At the CCSD(T)//ωB97X-D3(BJ) level, the gas-phase dissociative ionization e⁻ + Mo(C4H6)(CO)2 → Mo(CO)2 + 1,3-C4H6⁺ + 2 e⁻ (ligand: butadiene) (remark: not checked against measurements; a ground state's spin is unsure) shows a thermochemical onset at 0 K of 12.17 eV.
According to CCSD(T)//ωB97X-D3(BJ), the gas-phase ion-pair formation e⁻ + InCl2(NMe2) → InCl2⁻ + NMe2⁺ (rearranged) + e⁻ (remark: not checked against measurements) has a thermochemical onset at 0 K of 4.86 eV.
At the B2GP-PLYP-D3(BJ)//ωB97X-D3(BJ) level, the gas-phase dissociative electron attachment e⁻ + Mn(EtCp)(OH) → Mn(EtCp) + OH⁻ (remark: not checked against measurements) shows a thermochemical onset at 0 K of 2.43 eV.
According to CCSD(T)//ωB97X-D3(BJ), the gas-phase dissociative electron attachment e⁻ + Ru(OMe)3 → Ru(OMe)2⁻ + OCH3 (remark: not checked against measurements) has a thermochemical onset at 0 K of 1.35 eV.